{"formula": "Pb2AlNbO6", "sg": "Pm, #6", "case": "Nb_Pb[0] defect, 30-atom cell, from the pure elements", "xc": "DFT (PBEsol)", "defect formation enthalpy ΔH_f [eV]": 0.8}
{"formula": "Ti2CN", "sg": "R-3m, #166", "case": "V_Ti[0] defect, 28-atom cell, from the pure elements", "xc": "DFT (PBE)", "remark": "doubtful: it includes the strain energy of another functional's geometry", "defect formation enthalpy ΔH_f [eV]": 5.6}
{"formula": "ordered In0.5Ga0.5P0.5As0.5", "sg": "Pmm2, #25", "case": "P_As[0] defect, 32-atom cell, from the pure elements", "xc": "r2SCAN+D3(BJ)-ATM", "remark": "doubtful: it includes the strain energy of another functional's geometry", "defect formation enthalpy ΔH_f [eV]": 0.0}
{"formula": "Ti4ZnSnN2", "sg": "P-6m2", "case": "neutral Zn-on-Sn antisite, 32-atom cell, from the pure elements", "xc": "DFT-LDA", "defect formation enthalpy ΔH_f [eV]": -0.5}